Formula & Symmetry & System & Theory & Computed band gap [eV] \\
\hline
ordered W$_{0.5}$Mo$_{0.5}$O$_3$ & Pm, #6 & uniaxial strain ε = -2.4% along [010] & rVV10 & 1.7 \\